Computed values

Formula; Case; Theory; Shortest N-Rh distance [Å]; Bader charge of the N solute [e]; Expansion normal to the boundary, relative to the clean one [Å]
N at the Σ = 9 (114)[1-10] symmetric tilt grain boundary in fcc Rh; interstitial solute, N/A = 0.82 nm⁻²; r2SCAN; 1.88; -0.79; 0.06